{"compound": "amorphous Ga-Zn oxide (Ga:Zn = 2:1)", "system": "Ga atom (bonded to 4 O; 3.17 Å from the defect) at an O vacancy with one H 3.5 Å away (charge -1; as H on metal; the missing O was bonded to 2 Ga and 1 Zn; the metals nearest to the vacant site are Ga at 1.3 Å, Ga at 1.8 Å, Zn at 2.1 Å, Ga at 3.2 Å and Ga at 3.5 Å)", "method": "r²SCAN", "remark": "such values missed their lab check; a learned potential made the glass; metals trap two of the electrons", "quadrupole coupling C_Q of ⁷¹Ga [MHz]": 30.8, "field-gradient asymmetry η": 0.25}